Crystal	Space group	System	Theory	Result
BaGa2Ni	R-3m, #166	(10-10) slab, 7.2 Å thick	DFT-r2SCAN	E_surf 1.0 J/m²
Ta8V	I4/mmm, #139	scandium on the tantalum site (Sc_Ta) (14-fold site), 1 out of 24	DFT-HSE06	near-Fermi-level density of states (DOS, window half-width ≈ 0.4 eV) 1.132 states/eV per atom
NiPt2Ta	Pmmn, #59	(1 0 0) slab, 8.8 Å thick	DFT-PBEsol	near-Fermi-level density of states (DOS, window half-width ≈ 0.2 eV) 0.627 states/eV per atom
Al6Cu6Ti	C2/m, #12	neutral copper vacancy (VCu) (site 1 of 2), 26-site supercell	DFT-r2SCAN	mean outward NN displacement Δr around the defect -0.044 Å; maximum host-atom displacement 0.085 Å
AlCo3	P-6m2, #187	(11-20) slab, 3.8 Å thick	WC	total magnetic moment per atom 1.2 μ_B/atom
Ge8Pd15PtSi8	I4mm, #107	-	DFT-r2SCAN	near-Fermi-level density of states (DOS, window half-width ≈ 0.4 eV) 0.253 states/eV per atom
Co3Mn4	R-3, #148	chromium on the manganese site (CrMn) (next to 6 Co and 2 Mn), 1 out of 16	PBEsol+DMFT	highest long-lived on-site d-electron moment in the paramagnetic (PM) phase 3.331 Bohr magnetons; maximum instantaneous local moment of a d shell 3.542 Bohr magnetons
BiCdSb	P3m1, #156	-	DFT-PBEsol	lattice parameter a 4.284 Å; c lattice constant 5.392 Å; volumetric mass density 8.587 g cm⁻³; avg. NN distance r_NN 3.012 Å; shortest nearest-neighbor distance 2.973 Å
InSr4Zn	P4/mmm, #123	(1 1 0) slab, 11.2 Å thick	DFT-r2SCAN	near-Fermi-level density of states (DOS, window half-width ≈ 0.2 eV) 0.769 states/eV per atom
AlB2AsPSb	Cm	-	DFT-HSE06	average P nearest-neighbor distance 2.040 Å; average As nearest-neighbor distance 2.147 Å
GaNb6Ti	Amm2, #38	manganese on the titanium site (MnTi), 1 out of 4	SevenNet-l3i5 (machine-learned potential)	substitution energy E_sub 0.7 eV
SnTiNb2S8	Cm	sheet, 1 layer	HSE06+D3(BJ)	calculated energy band gap 0.0 eV